- 3R-Ta₂CS₂: r2SCAN+rVV10 states at the Fermi level per eV per atom of its element (Ta 5d) 0.38, states at the Fermi level per eV per atom of its element (C 2p) 0.12, states at the Fermi level per eV per atom of its element (S 3p) 0.23
- MnCu₅Zn₈ in No. 5: r2SCAN states at the Fermi level per eV per atom of its element (Mn 3d) 0.52, states at the Fermi level per eV per atom of its element (Cu 3d) 0.062, states at the Fermi level per eV per atom of its element (Zn 3d) 0.005
- RhBi2 in P-1: r2SCAN+rVV10 states at the Fermi level per eV per atom of its element (Rh 4d) 0.17, states at the Fermi level per eV per atom of its element (Bi 6s) 0.013, states at the Fermi level per eV per atom of its element (Bi 6p) 0.16
- CuZnAl in No. 62: r2SCAN states at the Fermi level per eV per atom of its element (Cu 3d) 0.070, states at the Fermi level per eV per atom of its element (Zn 3d) 0.011, states at the Fermi level per eV per atom of its element (Al 3p) 0.48
- Pd₂Pt₆Cu in No. 187: r2SCAN states at the Fermi level per eV per atom of its element (Pd 4d) 1.49, states at the Fermi level per eV per atom of its element (Pt 5d) 1.01, states at the Fermi level per eV per atom of its element (Cu 3d) 0.26
- Ni₂ZrTe₃ in No. 12: r2SCAN states at the Fermi level per eV per atom of its element (Ni 3d) 0.84, states at the Fermi level per eV per atom of its element (Zr 4d) 0.48, states at the Fermi level per eV per atom of its element (Te 5s) 0.011, states at the Fermi level per eV per atom of its element (Te 5p) 0.28
- TaCoRhCu in No. 47: r2SCAN states at the Fermi level per eV per atom of its element (Ta 5d) 0.21, states at the Fermi level per eV per atom of its element (Co 3d) 0.18, states at the Fermi level per eV per atom of its element (Rh 4d) 0.089, states at the Fermi level per eV per atom of its element (Cu 3d) 0.051
- La₂YInN in No. 123: r2SCAN+rVV10 states at the Fermi level per eV per atom of its element (La 5d) 0.60, states at the Fermi level per eV per atom of its element (La 4f) 0.054, states at the Fermi level per eV per atom of its element (Y 4d) 0.64, states at the Fermi level per eV per atom of its element (In 5s) 0.003, states at the Fermi level per eV per atom of its element (In 5p) 0.058, states at the Fermi level per eV per atom of its element (N 2p) 0.036
- ScHfPtZn in No. 216: r2SCAN states at the Fermi level per eV per atom of its element (Sc 3d) 0.98, states at the Fermi level per eV per atom of its element (Hf 5d) 1.26, states at the Fermi level per eV per atom of its element (Pt 5d) 0.40, states at the Fermi level per eV per atom of its element (Zn 3d) 0.014
- U₃Pt₃Sn₄ in No. 220: r2SCAN states at the Fermi level per eV per atom of its element (U 6d) 0.65, states at the Fermi level per eV per atom of its element (U 5f) 1.45, states at the Fermi level per eV per atom of its element (Pt 5d) 0.29, states at the Fermi level per eV per atom of its element (Sn 5s) 0.035, states at the Fermi level per eV per atom of its element (Sn 5p) 0.50
- CaRu₄B₄ in No. 137: r2SCAN states at the Fermi level per eV per atom of its element (Ca 3d) 0.31, states at the Fermi level per eV per atom of its element (Ru 4d) 1.40, states at the Fermi level per eV per atom of its element (B 2p) 0.18
- Y₂Pt₄GaSn₃ in No. 115: r2SCAN states at the Fermi level per eV per atom of its element (Y 4d) 0.75, states at the Fermi level per eV per atom of its element (Pt 5d) 0.32, states at the Fermi level per eV per atom of its element (Ga 4s) 0.035, states at the Fermi level per eV per atom of its element (Ga 4p) 0.33, states at the Fermi level per eV per atom of its element (Sn 5s) 0.030, states at the Fermi level per eV per atom of its element (Sn 5p) 0.36
- HoAgPb in No. 186: r2SCAN states at the Fermi level per eV per atom of its element (Ho 5d) 0.24, states at the Fermi level per eV per atom of its element (Ag 4d) 0.022, states at the Fermi level per eV per atom of its element (Pb 6s) 0.005, states at the Fermi level per eV per atom of its element (Pb 6p) 0.078
- MgAu₄ in No. 87: r2SCAN states at the Fermi level per eV per atom of its element (Au 5d) 0.066
- YMg₂Al₉ in No. 166: r2SCAN states at the Fermi level per eV per atom of its element (Y 4d) 0.83, states at the Fermi level per eV per atom of its element (Al 3p) 0.29
- Ca₃SnBi₄ in No. 31: r2SCAN+rVV10 states at the Fermi level per eV per atom of its element (Ca 3d) 0.16, states at the Fermi level per eV per atom of its element (Sn 5s) 0.080, states at the Fermi level per eV per atom of its element (Sn 5p) 0.23, states at the Fermi level per eV per atom of its element (Bi 6s) 0.019, states at the Fermi level per eV per atom of its element (Bi 6p) 0.45